Task: estimate the PET-OMAD-S (machine-learned potential) result for a sheet of Mo3Te4Se2 (remark: doubtful: the cell and its end members may not have kept one structure).
Answer: mixing enthalpy ΔH_mix with respect to MoTe2 and MoSe2 in the same 2D structure 2.308 meV per atom

Q: What does PET-OMat-S (machine-learned potential) give for a sheet of Mo3TeSe5 (remark: doubtful: the cell and its end members may not have kept one structure)?
A: The mixing enthalpy ΔH_mix with respect to MoTe2 and MoSe2 in the same 2D structure is 5.052 meV per atom.